DFT results

compound & symmetry & system & functional & remark & result & observed \\
\hline
bcc chromium(1 1 1) slab & - & thickness t = 8.9 Å & r2SCAN & - & mean distance to the nearest neighbour 2.290 Å; distance between the film's outermost nuclei 7.651 Å; shortest distance between two atoms 2.170 Å & - \\
In₂SSe & P3̄m1, trigonal & two-dimensional crystal, 4 monolayers & PBE & - & electron affinity 4.78 eV & - \\
beta-mercury(1 0 1) slab & I4/mmm, tetragonal & thickness t = 12.5 Å & LDA & - & work function 3.43 eV & Hg (solid): work function = 4.49 eV (bulk, stated for liquid or solid) \\
Ir3Rh & C2/m & (010) surface, 5.4 Å film & r2SCAN & - & work function 4.95 eV & - \\
Pd2TeSe3 & P21 & sheet, 2 layers & PBE+rVV10L & - & computed band gap 0.54 eV & - \\
Nb2GaC & P63/mmc & (10-10) surface, 5.4 Å film & LDA & - & work function 4.57 eV & - \\
As₂ScTh & P4/mmm, tetragonal & - & LDA (VWN) & doubtful: it includes the strain energy of another functional's geometry & energy of mixing from ThAs and ScAs in the Fm-3m structure 113.5 meV/atom & - \\
Cu₂GeO₄ & Fddd, orthorhombic & - & PBE+D3 & - & density of states within about 0.4 eV of the Fermi level 0.505 states/eV per atom & - \\
zirconium titanate(1 0 0) slab & Pmn2₁, orthorhombic & thickness t = 5.8 Å & PBEsol & - & electron affinity 3.44 eV & - \\
Hf₂N₂S & P6₃/mmc, hexagonal & - & PBEsol & - & elastic constant C13 107.9 GPa; elastic constant C33 284.8 GPa; elastic constant C44 87.30 GPa; Poisson's ratio (Hill average) 0.309; longitudinal speed of sound in a polycrystal 5.397 km/s; transverse speed of sound in a polycrystal 2.835 km/s & - \\
magnesium metasilicate(0 0 1) slab & C2/m, monoclinic & thickness t = 16.5 Å & PBEsol & - & mean distance to the nearest neighbour 1.699 Å; distance between the film's outermost nuclei 15.45 Å; shortest distance between two atoms 1.589 Å & - \\
CsZrBr3 & P63/mmc & (10-10) surface, 6.9 Å film & WC & - & work function 2.38 eV & - \\
tetragonal silver indium selenide(1 1 0) slab & - & thickness t = 10.9 Å & r2SCAN & - & electron affinity 4.56 eV & - \\
Al₅Cu₄Ni & C2/m, monoclinic & - & PBE & - & density 5.369 g/cm³; mean distance to the nearest neighbour 2.454 Å; lattice constant a 12.01 Å; lattice constant b 4.053 Å; lattice constant c 6.841 Å; β of the conventional cell 123.7 ° & - \\
beta-gallium oxide & - & - & PBE0@PBE & - & computed band gap 4.41 eV & band gap = 4.9 eV (direct) \\
Ge2Sn3SiN8 & Pm & In substituting for Sn (site 2 of 3), 1 in 6 & r2SCAN & doubtful & net spin moment of the cell 0.997 μB & - \\